Calculated properties

MgZnTe2(100) surface (P-4m2)
functional: r2SCAN+rVV10
remark: from the mean of two faces 0.3 eV apart
depth of the conduction band minimum below the vacuum level in semilocal DFT: 3.61 eV
depth of the valence band maximum below the vacuum level in semilocal DFT: 5.73 eV